Calculated properties

Crystal  Symmetry  Case  lab value  Functional  Result
orthorhombic ordered In0.5Ga0.5Te  I222  -0.8% (001) biaxial strain  -  GGA-PBE  cell length a 6.953 Å; unit cell dimension b 8.329 Å; unit-cell edge length c 8.555 Å; mass density 5.896 g/cm3; average nearest-neighbor distance 2.902 Å; minimum first-shell coordination distance d_min of Te 2.690 Å
rhombohedral Al2LaO6Y  R32  +2% (0001) biaxial strain  -  GGA-PBE  cell length a 5.470 Å; unit-cell edge length c 12.88 Å; mass density 5.638 g/cm3; average nearest-neighbor distance 2.027 Å; minimum first-shell coordination distance d_min of La 2.428 Å; d_max from La to its first coordination shell 2.428 Å
trigonal Ir3Ru4  P3m1  -  -  GGA-PBEsol  cell length a 2.707 Å; unit-cell edge length c 30.11 Å; mass density 17.04 g/cm3; average nearest-neighbor distance 2.636 Å; minimum first-shell coordination distance d_min of Ir 2.644 Å; d_max from Ir to its first coordination shell 2.722 Å
monoclinic MoP3TaW  Cm  -3% (100) biaxial strain  -  GGA-PBE  cell length a 8.730 Å; unit cell dimension b 3.169 Å; unit-cell edge length c 6.338 Å; mass density 10.64 g/cm3; average nearest-neighbor distance 2.424 Å; minimum first-shell coordination distance d_min of P 2.403 Å
tetragonal CoFe2Pd  P4/mmm  -3% (001) biaxial strain  -  GGA-PBE  cell length a 2.665 Å; unit-cell edge length c 7.015 Å; mass density 9.236 g/cm3; average nearest-neighbor distance 2.509 Å; minimum first-shell coordination distance d_min of Co 2.457 Å; d_max from Co to its first coordination shell 2.665 Å
ordered W0.5Mo0.5S2  -  two-dimensional (2D) nanosheet  -  GGA-PBEsol  cell length a 3.144 Å; unit cell dimension b 5.446 Å; average nearest-neighbor distance 2.394 Å; thickness between the outermost atoms 3.126 Å
tetragonal ordered W0.5Mo0.5O3  P4/nmm  -  -  GGA-PBEsol  cell length a 5.302 Å; unit-cell edge length c 7.936 Å; mass density 5.593 g/cm3; average nearest-neighbor distance 1.815 Å; minimum first-shell coordination distance d_min of O 1.731 Å; d_max from O to its first coordination shell 1.902 Å
monoclinic ordered Ga0.5AlIn0.5O3  Cm  +2% (001) biaxial strain  -  GGA-PBE  cell length a 12.50 Å; unit cell dimension b 3.116 Å; unit-cell edge length c 5.978 Å; mass density 4.950 g/cm3; average nearest-neighbor distance 1.898 Å; minimum first-shell coordination distance d_min of Al 1.800 Å
tetragonal Co2NiSi2  P-4c2  -  -  GGA-PBE  cell length a 5.217 Å; unit-cell edge length c 8.859 Å
orthorhombic Hf2Mg3O7  Cmc2_1  +1.5% (001) biaxial strain  -  r²SCAN  cell length a 18.77 Å; unit cell dimension b 5.404 Å; unit-cell edge length c 5.391 Å; mass density 6.583 g/cm3; average nearest-neighbor distance 2.028 Å; minimum first-shell coordination distance d_min of Hf 2.043 Å
tetragonal Ba2O6TaTi  P4/mmm  +1% (001) biaxial strain  -  GGA-PBEsol  cell length a 4.073 Å; unit-cell edge length c 8.024 Å; mass density 7.477 g/cm3; average nearest-neighbor distance 2.172 Å; minimum first-shell coordination distance d_min of Ta 1.993 Å; d_max from Ta to its first coordination shell 2.037 Å
orthorhombic Be2CrO4  Pbam  -  -  PBE+U  cell length a 4.548 Å; unit cell dimension b 10.33 Å; unit-cell edge length c 2.812 Å
orthorhombic Ge2Si2TaTi3  Pmmm  -  -  r²SCAN  cell length a 3.637 Å; unit cell dimension b 4.566 Å; unit-cell edge length c 7.493 Å; mass density 7.020 g/cm3; average nearest-neighbor distance 2.603 Å
cubic BaMnO6SrW  F-43m  at 8 GPa  -  GGA-PBEsol  cell length a 7.809 Å; mass density 7.807 g/cm3; average nearest-neighbor distance 2.102 Å; minimum first-shell coordination distance d_min of O 1.933 Å; d_max from O to its first coordination shell 1.972 Å; volume change -9.480 %
rhombohedral ordered CdS0.5Se0.25Te0.25  R3m  -  -  GGA-PBEsol  cell length a 4.280 Å; unit-cell edge length c 42.12 Å; mass density 5.370 g/cm3; average nearest-neighbor distance 2.576 Å; minimum first-shell coordination distance d_min of Cd 2.511 Å; d_max from Cd to its first coordination shell 2.806 Å
InSb-IV  Cmcm  ε_[001] = +0.8%, uniaxial  unstrained InSb (zincblende, F-43m): density 5780 kg/m³ (298 K)  GGA-PBEsol  cell length a 6.021 Å; unit cell dimension b 6.222 Å; unit-cell edge length c 17.41 Å; mass density 7.227 g/cm3; average nearest-neighbor distance 2.991 Å; minimum first-shell coordination distance d_min of Sb 2.948 Å